Calculated properties

Q: What does r²SCAN give for non-crystalline silicon magnesium yttrium boron oxide (Mg/(Si+Mg+Y+B) = 0.23, Y/(Si+Mg+Y+B) = 0.19, B/(Si+Mg+Y+B) = 0.05) (remark: a learned potential made the glass)?
A: The total dielectric constant (electronic + ionic) is 8.087.

Task: estimate the r²SCAN result for non-crystalline silicon barium oxide (Si<sub>0.95</sub>Ba<sub>0.05</sub>O<sub>1.95</sub>) (remark: a learned potential made the glass).
Answer: total dielectric constant (electronic + ionic) 4.601

Task: estimate the r²SCAN result for amorphous Ge29Sb14Se57 (remark: a learned potential made the glass).
Answer: total dielectric constant (electronic + ionic) 17.970

Q: What does r²SCAN give for non-crystalline silicon potassium calcium oxide (K/(Si+K+Ca) = 0.21, Ca/(Si+K+Ca) = 0.19) (remark: a learned potential made the glass)?
A: The total dielectric constant (electronic + ionic) is 6.625.

Task: estimate the r²SCAN result for non-crystalline zirconium barium titanium oxide (Ba/(Zr+Ba+Ti) = 0.19, Ti/(Zr+Ba+Ti) = 0.16) (remark: a learned potential made the glass).
Answer: total dielectric constant (electronic + ionic) 21.202

Q: What does r²SCAN give for non-crystalline aluminum germanium magnesium silicon oxide (Ge/(Al+Ge+Mg+Si) = 0.24, Mg/(Al+Ge+Mg+Si) = 0.19, Si/(Al+Ge+Mg+Si) = 0.11) (remark: a learned potential made the glass)?
A: The total dielectric constant (electronic + ionic) is 8.398.

Task: estimate the r²SCAN result for non-crystalline zirconium tantalum oxide (Ta/(Zr+Ta) = 0.34) (remark: a learned potential made the glass).
Answer: total dielectric constant (electronic + ionic) 22.788

Task: estimate the r²SCAN result for non-crystalline Se-Ge-S (24 at.% Ge and 20 at.% S, balance Se) (remark: a learned potential made the glass).
Answer: total dielectric constant (electronic + ionic) 7.110

Task: estimate the r²SCAN result for non-crystalline aluminum silicon strontium oxide (Si/(Al+Si+Sr) = 0.22, Sr/(Al+Si+Sr) = 0.2) (remark: a learned potential made the glass).
Answer: total dielectric constant (electronic + ionic) 7.828

Task: estimate the r²SCAN result for non-crystalline Se-Ge (22 at.% Ge, balance Se) (remark: a learned potential made the glass).
Answer: total dielectric constant (electronic + ionic) 7.597

Q: What does r²SCAN give for amorphous Sb5Se90Te5 (remark: a learned potential made the glass)?
A: The total dielectric constant (electronic + ionic) is 11.123.

Q: What does r²SCAN give for non-crystalline indium hafnium oxide (In<sub>0.87</sub>Hf<sub>0.13</sub>O<sub>1.565</sub>) (remark: a learned potential made the glass)?
A: The total dielectric constant (electronic + ionic) is 16.955.

Task: estimate the r²SCAN result for non-crystalline aluminum zirconium oxide (Zr/(Al+Zr) = 0.38) (remark: a learned potential made the glass).
Answer: total dielectric constant (electronic + ionic) 13.860

Q: What does r²SCAN give for amorphous As24Se76 (remark: a learned potential made the glass)?
A: The total dielectric constant (electronic + ionic) is 9.118.

Task: estimate the r²SCAN result for non-crystalline tantalum hafnium barium oxide (Hf/(Ta+Hf+Ba) = 0.27, Ba/(Ta+Hf+Ba) = 0.1) (remark: a learned potential made the glass).
Answer: total dielectric constant (electronic + ionic) 17.757

Task: estimate the r²SCAN result for non-crystalline aluminum phosphorus silicon oxide (P/(Al+P+Si) = 0.16, Si/(Al+P+Si) = 0.1) (remark: a learned potential made the glass).
Answer: total dielectric constant (electronic + ionic) 6.651

Task: estimate the r²SCAN result for non-crystalline tantalum niobium titanium oxide (Nb/(Ta+Nb+Ti) = 0.34, Ti/(Ta+Nb+Ti) = 0.08) (remark: a learned potential made the glass).
Answer: total dielectric constant (electronic + ionic) 21.433

Q: What does r²SCAN give for amorphous In63W20Zn17 oxide (remark: a learned potential made the glass)?
A: The total dielectric constant (electronic + ionic) is 18.080.

Task: estimate the r²SCAN result for amorphous As30Se61Te9 (remark: a learned potential made the glass).
Answer: total dielectric constant (electronic + ionic) 13.739

Task: estimate the r²SCAN result for non-crystalline silicon magnesium oxide (Mg/(Si+Mg) = 0.39) (remark: a learned potential made the glass).
Answer: total dielectric constant (electronic + ionic) 5.852

Q: What does r²SCAN give for non-crystalline ITZO (Sn:Zn:In = 62:30:8) (remark: a learned potential made the glass)?
A: The total dielectric constant (electronic + ionic) is 14.769.

Q: What does r²SCAN give for amorphous Si85Ge9Al6 oxide (remark: a learned potential made the glass)?
A: The total dielectric constant (electronic + ionic) is 4.020.

Task: estimate the r²SCAN result for non-crystalline Ge-Se-Te (36 at.% Se and 21 at.% Te, balance Ge) (remark: a learned potential made the glass).
Answer: total dielectric constant (electronic + ionic) 19.720

Task: estimate the r²SCAN result for amorphous Ba38Hf38Zr24 oxide (remark: a learned potential made the glass).
Answer: total dielectric constant (electronic + ionic) 17.108

Task: estimate the r²SCAN result for non-crystalline ZTO (Zn:Sn = 54:46) (remark: a learned potential made the glass).
Answer: total dielectric constant (electronic + ionic) 14.277

Task: estimate the r²SCAN result for non-crystalline aluminum lanthanum silicon oxide (La/(Al+La+Si) = 0.29, Si/(Al+La+Si) = 0.09) (remark: a learned potential made the glass).
Answer: total dielectric constant (electronic + ionic) 13.044

Q: What does r²SCAN give for non-crystalline boron magnesium aluminum silicon oxide (Mg/(B+Mg+Al+Si) = 0.19, Al/(B+Mg+Al+Si) = 0.18, Si/(B+Mg+Al+Si) = 0.06) (remark: a learned potential made the glass)?
A: The total dielectric constant (electronic + ionic) is 5.346.

Q: What does r²SCAN give for non-crystalline aluminum silicon hafnium oxide (Si/(Al+Si+Hf) = 0.28, Hf/(Al+Si+Hf) = 0.2) (remark: a learned potential made the glass)?
A: The total dielectric constant (electronic + ionic) is 7.879.

Q: What does r²SCAN give for non-crystalline silicon magnesium oxide (Si<sub>0.76</sub>Mg<sub>0.24</sub>O<sub>1.76</sub>) (remark: a learned potential made the glass)?
A: The total dielectric constant (electronic + ionic) is 4.914.

Task: estimate the r²SCAN result for non-crystalline silicon magnesium boron oxide (Mg/(Si+Mg+B) = 0.31, B/(Si+Mg+B) = 0.18) (remark: a learned potential made the glass).
Answer: total dielectric constant (electronic + ionic) 5.739

Q: What does r²SCAN give for non-crystalline Se-As-Ge (27 at.% As and 18 at.% Ge, balance Se) (remark: a learned potential made the glass)?
A: The total dielectric constant (electronic + ionic) is 10.333.

Task: estimate the r²SCAN result for non-crystalline germanium silicon lanthanum oxide (Si/(Ge+Si+La) = 0.25, La/(Ge+Si+La) = 0.23) (remark: a learned potential made the glass).
Answer: total dielectric constant (electronic + ionic) 9.774